## Zn2SnO4 (P4122) with W on 12.5% of the Sn sites (1.5×10²¹ cm⁻³), periodic array of neutral dopants, at the undoped r2SCAN lattice, no spin-orbit coupling
LAK on r2SCAN geometries results
remark: not checked against measurements; dopant states pin the Fermi level, so the carrier count is an estimate
mean energy of the minority-spin W d level in the conduction band (above the valence band edge): 5.09 eV
bottom of the minority-spin W d level in the conduction band (above the valence band edge): 4.57 eV
top of the minority-spin W d level in the conduction band (above the valence band edge): 5.85 eV
filling of the minority-spin W d level in the conduction band: 0.0 %
share on W of the minority-spin W d level in the conduction band: 56 %